A two-dimensional (2D) nanosheet of ordered Zr0.5Ti0.5I2 (#8) (1-layer-thick film) was studied in rVV10, where its computed minimum direct band gap equals 0.391 eV.